DFT results

At the r2SCAN level, AcPdSi3 (I4mm) shows an average interband ε₂ between 800 and 2500 nm of 25.